Calculated properties

## La3Ni2B2N3 (I4/mmm)
r2SCAN meta-GGA results
ρ(300 K) for 8 nm × 8 nm wire from r2SCAN: 34.2 μΩ-cm

## TaNb₂B₄ (Immm)
r2SCAN meta-GGA results
ρ(300 K) for 8 nm × 8 nm wire from r2SCAN: 19.0 μΩ-cm